## aqueous cleavage of the Si-Si bond of SiH2-SiH2 in the ring SiH2(SiH2)4 (a cluster model of amorphous silicon) by water, 3 further explicit waters, in pure water, direct path with no adduct
ωB97M-V/SMD//B3LYP-D4 results
remark: this method missed its lab check
complexation free energy at 25 °C (reactant complex minus separated reactants): 19.9 kJ/mol
Gibbs energy of TS1 with respect to the separated reactants at 25 °C, step with Si-O bond formation, Si-Si bond scission and 2 H transfers: 116.2 kJ/mol
intermediate free energy referenced to the free reactants (bond broken, entering group bonded to the centre, 25 °C): 100.1 kJ/mol
G(TS2, 2 H transfers) − G(separated reactants) at 25 °C: 102.4 kJ/mol
G_rel of the product complex (25 °C, reference: infinitely separated reactants): -52.9 kJ/mol

## the aqueous cleavage of the Si-O bond of Si(OSiH3)(OH)2-OSiH3 (a cluster model of SiO2) by F⁻, 6 further explicit waters, etchant at 1 mol/L, associative path
PBE0-D3(BJ)/SMD//B3LYP-D4 results
remark: this method missed its lab check
complexation free energy at 25 °C (reactant complex minus separated reactants): -0.4 kJ/mol
ΔG_TS1 relative to the sum of the isolated reactants (Si–F bond making, T = 25 °C): 33.6 kJ/mol
G(adduct intermediate) − G(separated reactants) at 25 °C: 20.1 kJ/mol
ΔG of TS2 vs. separated reactants (Si–O cleavage, 25 °C): 59.0 kJ/mol
G_rel of the product complex (25 °C, reference: infinitely separated reactants): 13.7 kJ/mol

## reaction of the F⁻ ion with Si(SiH3)3-H (a cluster model of Si) in water that breaks the Si-H bond, no further explicit waters, etchant at 1 mol/L, associative path
PBE0-D3(BJ)/SMD//B3LYP-D4 results
remark: this method missed its lab check; with so few waters the separated reactants lie too high, so the etchant seems too reactive
complexation free energy at 25 °C (reactant complex minus separated reactants): 6.5 kJ/mol
G(adduct intermediate) − G(separated reactants) at 25 °C: -22.0 kJ/mol
G_rel of the product complex (25 °C, reference: infinitely separated reactants): 80.8 kJ/mol

## Si–N bond cleavage in SiF3-N(CH3)SiH3 (a cluster model of SiCN) by HF2⁻ in aqueous solution, 3 further explicit waters, etchant at 1 mol/L, associative path
r²SCAN-D4/SMD//B3LYP-D4 results
remark: this method missed its lab check
complexation free energy at 25 °C (reactant complex minus separated reactants): 23.0 kJ/mol
ΔG_TS1 relative to the sum of the isolated reactants (Si–F bond making, T = 25 °C): 27.8 kJ/mol
Gibbs free energy of the first intermediate (adduct) relative to the separated reactants at 25 °C: -12.8 kJ/mol
ΔG of TS2 vs. separated reactants (H transfer, 25 °C): -7.9 kJ/mol
free energy of intermediate 2 (an adduct) with respect to the isolated reactants at 25 °C: -28.7 kJ/mol
Gibbs free energy of TS3 (Si-O bond formation) relative to the separated reactants at 25 °C: -19.5 kJ/mol

## aqueous cleavage of the Si-O bond of Si(OH)-O at a corner of the cube Si8O12, whose other corners bear H (a cluster model of SiO2) by F⁻, 3 further explicit waters, etchant at 1 mol/L, associative path
PBE0-D3(BJ)/SMD//B3LYP-D4 results
remark: this method missed its lab check
complexation free energy at 25 °C (reactant complex minus separated reactants): 17.5 kJ/mol
ΔG_TS1 relative to the sum of the isolated reactants (Si–F bond making, T = 25 °C): 51.6 kJ/mol
G(adduct intermediate) − G(separated reactants) at 25 °C: 31.0 kJ/mol

## Si–O bond cleavage in Si(OSiH3)(OH)2-OSiH3 (a cluster model of SiO2) by OH⁻ in aqueous solution, 1 further explicit water, etchant at 1 mol/L, associative path
ωB97M-V/C-PCM//B3LYP-D4 results
remark: this method missed its lab check; with so few waters the separated reactants lie too high, so the etchant seems too reactive
complexation free energy at 25 °C (reactant complex minus separated reactants): -44.4 kJ/mol
Gibbs free energy difference ΔG at 25 °C of transition state 1 (Si-O formation accompanied by H transfer) with respect to the sum of the isolated reactants: 2.1 kJ/mol
G(adduct intermediate) − G(separated reactants) at 25 °C: -44.4 kJ/mol
ΔG of TS2 vs. separated reactants (Si–O cleavage, 25 °C): -19.1 kJ/mol
G_rel of the product complex (25 °C, reference: infinitely separated reactants): -46.8 kJ/mol

## aqueous H2O2 oxidation, with NH3 participating, of the Ge–Si bond in a cluster mimicking SiGe (Ge(OH)3-SiH3), 3 further explicit waters, etchant at 1 mol/L, its parts already together, multistep oxidation
LC-ωPBE-D3(BJ)/SMD//B3LYP-D4 results
remark: this method missed its lab check
complexation free energy at 25 °C (reactant complex minus separated reactants): 21.6 kJ/mol
ΔG_TS1 relative to the sum of the isolated reactants (Si–O bond making, T = 25 °C): 47.1 kJ/mol
Gibbs energy at 25 °C of intermediate 1 (bond not yet cleaved) with respect to the infinitely separated reactants: 51.2 kJ/mol
ΔG of IM2 relative to isolated reactants at 25 °C (bond broken, vacated site empty): 5.0 kJ/mol
Gibbs energy of the third transition state relative to the separated reactants (Ge-O forms, O-O breaks and 2 H transfers, 25 °C): 74.6 kJ/mol
G_rel of the product complex (25 °C, reference: infinitely separated reactants): -432.1 kJ/mol

## silicon–oxygen bond rupture by OH⁻ together with N(CH3)4⁺ in water for the Si(CH3)2(OH)–OSi(OH)3 cluster representing a low-k organosilicate, 3 further explicit waters, etchant at 1 mol/L, its parts already together, associative path
ωB97M-V/SMD//B3LYP-D4 results
remark: this method missed its lab check
complexation free energy at 25 °C (reactant complex minus separated reactants): -35.3 kJ/mol
Gibbs free energy difference ΔG at 25 °C of transition state 1 (Si-O formation accompanied by H transfer) with respect to the sum of the isolated reactants: 42.7 kJ/mol
G(adduct intermediate) − G(separated reactants) at 25 °C: 30.2 kJ/mol
ΔG of TS2 vs. separated reactants (Si–O cleavage, 25 °C): 47.1 kJ/mol
G_rel of the product complex (25 °C, reference: infinitely separated reactants): -13.4 kJ/mol

## Al–O bond cleavage in Al(OH)2(H2O)-OAl(OH)2(H2O) (a cluster model of Al2O3) by H2PO4⁻ in aqueous solution, 3 further explicit waters, etchant at 1 mol/L, a path on which the metal first binds the new group
LC-ωPBE-D3(BJ)/SMD//B3LYP-D4 results
remark: this method missed its lab check; includes the metal's uptake of water; the metal may hold too few waters; forms with a further bridge, which can be much lower, were left out
complexation free energy at 25 °C (reactant complex minus separated reactants): -28.5 kJ/mol
Gibbs free energy difference ΔG at 25 °C of transition state 1 (Al-O formation accompanied by H transfer) with respect to the sum of the isolated reactants: -9.6 kJ/mol
ΔG of the intermediate vs. separated reactants (bond intact, new ligand other than H2O on the metal, 25 °C): -56.3 kJ/mol
ΔG of TS2 vs. separated reactants (Al–O cleavage, 25 °C): -24.2 kJ/mol
G_rel of the product complex (25 °C, reference: infinitely separated reactants): -45.1 kJ/mol

## the aqueous cleavage of the Si-N bond of SiF2-NH in the ring SiF2NH(SiH2NH)3 (a cluster model of silicon nitride) by HF2⁻, 3 further explicit waters, etchant at 1 mol/L, associative path
r²SCAN-D4/SMD//B3LYP-D4 results
remark: this method missed its lab check
complexation free energy at 25 °C (reactant complex minus separated reactants): 14.7 kJ/mol
ΔG_TS1 relative to the sum of the isolated reactants (Si–F bond making, T = 25 °C): 28.7 kJ/mol
Gibbs free energy of the first intermediate (adduct) relative to the separated reactants at 25 °C: -4.7 kJ/mol
G(TS2, 2 H transfers) − G(separated reactants) at 25 °C: 6.5 kJ/mol
free energy of intermediate 2 (an adduct) with respect to the isolated reactants at 25 °C: -9.5 kJ/mol
Gibbs free energy change for forming the third intermediate (adduct) from the isolated reactants at 25 °C: -6.3 kJ/mol

## Si-N bond scission by aqueous H3PO4 in Si(OH)3-NHSiH3 (a model cluster for Si3N4), no further explicit waters, etchant at 1 mol/L, associative path
ωB97M-V/C-PCM//B3LYP-D4 results
remark: this method missed its lab check
complexation free energy at 25 °C (reactant complex minus separated reactants): 21.7 kJ/mol
ΔG_TS1 relative to the sum of the isolated reactants (Si–O bond making, T = 25 °C): 34.6 kJ/mol
G(adduct intermediate) − G(separated reactants) at 25 °C: -5.6 kJ/mol
ΔG of TS2 vs. separated reactants (Si–N cleavage, 25 °C): 2.2 kJ/mol
G_rel of the product complex (25 °C, reference: infinitely separated reactants): -42.0 kJ/mol

## reaction in water of the OH⁻ anion with the silicon nitride model compound Si(NH2)3-NH2 to break the Si–N bond, no further explicit waters, etchant at 1 mol/L, associative path
ωB97M-V/SMD//B3LYP-D4 results
remark: this method missed its lab check; with so few waters the separated reactants lie too high, so the etchant seems too reactive
complexation free energy at 25 °C (reactant complex minus separated reactants): 16.2 kJ/mol
ΔG_TS1 relative to the sum of the isolated reactants (Si–O bond making, T = 25 °C): 54.3 kJ/mol
G(adduct intermediate) − G(separated reactants) at 25 °C: 26.7 kJ/mol
ΔG‡ of the second TS (Si–N scission with H transfer, 25 °C) measured from the separated reactants: 78.5 kJ/mol
G_rel of the product complex (25 °C, reference: infinitely separated reactants): -45.1 kJ/mol

## aqueous-phase scission of the indium–oxygen bond in InCl2(H2O)-OIn(OH)2(H2O) (a molecular model for In2O3) by the F⁻ ion, 3 further explicit waters, etchant at 1 mol/L, a path on which the metal first binds the new group
ωB97M-V/SMD//B3LYP-D4 results
remark: this method missed its lab check; includes the metal's uptake of water; the metal may hold too few waters; forms with a further bridge, which can be much lower, were left out
complexation free energy at 25 °C (reactant complex minus separated reactants): -47.4 kJ/mol
ΔG_TS1 relative to the sum of the isolated reactants (In–F bond making, T = 25 °C): -10.2 kJ/mol
ΔG of the intermediate vs. separated reactants (bond intact, new ligand other than H2O on the metal, 25 °C): -56.5 kJ/mol
ΔG of TS2 vs. separated reactants (In–O cleavage, 25 °C): -14.9 kJ/mol
G_rel of the product complex (25 °C, reference: infinitely separated reactants): -25.8 kJ/mol

## Si–Ge bond cleavage in SiH2(GeH3)-GeH3 (a cluster model of SiGe) by OH⁻ in aqueous solution, 6 further explicit waters, etchant at 1 mol/L, associative path
r²SCAN-D4/SMD//B3LYP-D4 results
remark: this method missed its lab check
complexation free energy at 25 °C (reactant complex minus separated reactants): 29.4 kJ/mol
ΔG_TS1 relative to the sum of the isolated reactants (Si–O bond making, T = 25 °C): 54.6 kJ/mol
Gibbs free energy of the first intermediate (adduct) relative to the separated reactants at 25 °C: 28.1 kJ/mol
ΔG of TS2 vs. separated reactants (Si–Ge cleavage, 25 °C): 54.2 kJ/mol
Gibbs free energy of the second intermediate (bond cleaved, new group on the central atom) relative to the separated reactants at 25 °C: 18.9 kJ/mol
free energy of the third activated complex (H transfer) relative to the sum of the individual reactant free energies at 25 °C: 16.4 kJ/mol

## the aqueous cleavage of the W-O bond of WO2(OH)-OWO2OH (a cluster model of WO3) by water, 1 further explicit water, in pure water, hydrolysis
ωB97M-V/SMD//B3LYP-D4 results
remark: this method missed its lab check; includes the metal's uptake of water; the metal may hold too few waters; forms with a further bridge, which can be much lower, were left out
complexation free energy at 25 °C (reactant complex minus separated reactants): -20.3 kJ/mol
Gibbs free energy of activation for W–O bond cleavage at 25 °C relative to the separated reactants: 13.9 kJ/mol
G_rel of the product complex (25 °C, reference: infinitely separated reactants): 13.4 kJ/mol

## Si–O bond cleavage in SiF3-OSiH3 (a cluster model of SiO2) by HF2⁻ in aqueous solution, 4 further explicit waters, etchant at 1 mol/L, associative path
PBE0-D3(BJ)/SMD//B3LYP-D4 results
remark: this method missed its lab check
complexation free energy at 25 °C (reactant complex minus separated reactants): 25.1 kJ/mol
Gibbs free energy difference ΔG at 25 °C of transition state 1 (Si-F formation accompanied by H transfer) with respect to the sum of the isolated reactants: 31.2 kJ/mol
Gibbs free energy of the first intermediate (adduct) relative to the separated reactants at 25 °C: -20.7 kJ/mol
Gibbs free energy of TS2 (Si–F bond formation and 3 H transfers) relative to the separated reactants at 25 °C: 9.4 kJ/mol
free energy of intermediate 2 (an adduct) with respect to the isolated reactants at 25 °C: -35.2 kJ/mol
Gibbs free energy of TS3 (Si-O bond cleavage) relative to the separated reactants at 25 °C: -11.9 kJ/mol

## attack of HCl on Sn(OH)3-OSn(OH)2CH3 (a cluster representing a tin-oxo resist) that breaks the Sn–O bond in water, 3 further explicit waters, etchant at 1 mol/L, its parts already together, a path on which the metal first binds the new group
PBE0-D3(BJ)/SMD//B3LYP-D4 results
remark: this method missed its lab check; includes the metal's uptake of water; the metal may hold too few waters; forms with a further bridge, which can be much lower, were left out
complexation free energy at 25 °C (reactant complex minus separated reactants): -58.1 kJ/mol
ΔG_TS1 relative to the sum of the isolated reactants (Sn–Cl bond making, T = 25 °C): -23.6 kJ/mol

## aqueous Hf(OH)F2-OHf(OH)3 + H3PO4 reaction (Hf–O cleavage, HfO2 cluster model), 3 further explicit waters, etchant at 1 mol/L, a path on which the metal first binds the new group
PBE0-D3(BJ)/SMD//B3LYP-D4 results
remark: this method missed its lab check; includes the metal's uptake of water; the metal may hold too few waters; forms with a further bridge, which can be much lower, were left out
complexation free energy at 25 °C (reactant complex minus separated reactants): -100.6 kJ/mol
ΔG_TS1 relative to the sum of the isolated reactants (Hf–O bond making, T = 25 °C): -82.8 kJ/mol
Gibbs energy change at 25 °C from the separated reactants to the first intermediate (bond uncleaved, metal bearing a new group other than water): -136.0 kJ/mol
ΔG(separated reactants → Int2) at 25 °C, with the bond still intact and a new ligand other than water on the metal: -96.3 kJ/mol
G_rel of the product complex (25 °C, reference: infinitely separated reactants): -116.6 kJ/mol

## aqueous-phase Si–N bond cleavage of Si(OSiH3)(NH2)2–NHSiH3 (silicon oxynitride cluster) by HF alongside HCl, 3 further explicit waters, etchant at 1 mol/L, its parts already together, associative path
r²SCAN-D4/SMD//B3LYP-D4 results
remark: this method missed its lab check
complexation free energy at 25 °C (reactant complex minus separated reactants): -31.4 kJ/mol
Gibbs energy change at 25 °C on going from the separated reactants to transition state 1 (Si-F formation accompanied by 4 H transfers): -10.8 kJ/mol
Gibbs free energy of the first intermediate (adduct) relative to the separated reactants at 25 °C: -91.8 kJ/mol
G(TS2) − ΣG(isolated reactants) for the Si–O bond-forming step at 25 °C: -61.4 kJ/mol
free energy of intermediate 2 (an adduct) with respect to the isolated reactants at 25 °C: -95.5 kJ/mol
free energy at 25 °C of the third activated complex (3 hydrogen transfers) with the separated reactants taken as zero: -75.9 kJ/mol

## aqueous Si-O scission with H2O2 as the etching species (no O-O cleavage, SiF3-OSi(OH)3 cluster for SiO2), 3 further explicit waters, etchant at 1 mol/L, associative path
PBE0-D3(BJ)/SMD//B3LYP-D4 results
remark: this method missed its lab check
complexation free energy at 25 °C (reactant complex minus separated reactants): 14.9 kJ/mol
Gibbs free energy difference ΔG at 25 °C of transition state 1 (Si-O formation accompanied by H transfer) with respect to the sum of the isolated reactants: 25.9 kJ/mol
Gibbs free energy of the first intermediate (adduct) relative to the separated reactants at 25 °C: 20.8 kJ/mol
G(TS2) − ΣG(isolated reactants) for the Si–O bond-forming step at 25 °C: 58.3 kJ/mol
free energy of intermediate 2 (an adduct) with respect to the isolated reactants at 25 °C: 45.6 kJ/mol
free energy of the third activated complex (H transfer) relative to the sum of the individual reactant free energies at 25 °C: 53.2 kJ/mol

## aqueous cleavage of the Si-O bond of Si(OSi(OH)3)(OH)2-OSi(OH)3 (a cluster model of SiO2) by water (helped by H3PO4), 3 further explicit waters, etchant at 1 mol/L, associative path
r²SCAN-D4/SMD//B3LYP-D4 results
remark: this method missed its lab check
complexation free energy at 25 °C (reactant complex minus separated reactants): -9.2 kJ/mol
G(adduct intermediate) − G(separated reactants) at 25 °C: 44.7 kJ/mol
G_rel of the second TS (Si–O bond rupture with 2 H transfers, 25 °C, isolated reactants = 0): 58.6 kJ/mol
G_rel of the product complex (25 °C, reference: infinitely separated reactants): 6.6 kJ/mol

## aqueous cleavage of the Si-O bond of Si(OH)3-OSO2OH (a cluster model of SiO2 in sulfuric acid) by HO2⁻ (keeping its O-O bond), 3 further explicit waters, etchant at 1 mol/L, associative path
PBE0-D3(BJ)/SMD//B3LYP-D4 results
remark: this method missed its lab check
complexation free energy at 25 °C (reactant complex minus separated reactants): -131.6 kJ/mol
ΔG_TS1 relative to the sum of the isolated reactants (Si–O bond making, T = 25 °C): -86.6 kJ/mol
Gibbs free energy of the first intermediate (adduct) relative to the separated reactants at 25 °C: -90.8 kJ/mol
G(TS2, 2 H transfers) − G(separated reactants) at 25 °C: -89.6 kJ/mol
free energy of intermediate 2 (an adduct) with respect to the isolated reactants at 25 °C: -91.5 kJ/mol
Gibbs free energy of TS3 (Si-O bond cleavage) relative to the separated reactants at 25 °C: -81.7 kJ/mol

## aqueous Ga-O scission with H2O2 as the etching species (no O-O cleavage, GaF2(H2O)-OGa(OH)2(H2O) cluster for Ga2O3), 3 further explicit waters, etchant at 1 mol/L, a path on which the metal first binds the new group
ωB97M-V/SMD//B3LYP-D4 results
remark: this method missed its lab check; includes the metal's uptake of water; the metal may hold too few waters; forms with a further bridge, which can be much lower, were left out
complexation free energy at 25 °C (reactant complex minus separated reactants): -30.3 kJ/mol
Gibbs free energy difference ΔG at 25 °C of transition state 1 (Ga-O formation accompanied by H transfer) with respect to the sum of the isolated reactants: 2.8 kJ/mol
ΔG of the intermediate vs. separated reactants (bond intact, new ligand other than H2O on the metal, 25 °C): -22.0 kJ/mol
ΔG of TS2 vs. separated reactants (Ga–O cleavage, 25 °C): 13.5 kJ/mol
G_rel of the product complex (25 °C, reference: infinitely separated reactants): -3.8 kJ/mol

## reaction in water of the H2F3⁻ anion with the silicon nitride model compound Si(NHSiH3)2(NH2)-NHSiH3 to break the Si–N bond, 3 further explicit waters, etchant at 1 mol/L, associative path
ωB97M-V/C-PCM//B3LYP-D4 results
remark: this method missed its lab check
complexation free energy at 25 °C (reactant complex minus separated reactants): 12.2 kJ/mol
ΔG_TS1 relative to the sum of the isolated reactants (Si–F bond making, T = 25 °C): 36.3 kJ/mol
Gibbs free energy of the first intermediate (adduct) relative to the separated reactants at 25 °C: -27.1 kJ/mol
G(TS2, 2 H transfers) − G(separated reactants) at 25 °C: 15.8 kJ/mol
free energy of intermediate 2 (an adduct) with respect to the isolated reactants at 25 °C: -3.6 kJ/mol
Gibbs free energy change for forming the third intermediate (adduct) from the isolated reactants at 25 °C: -7.4 kJ/mol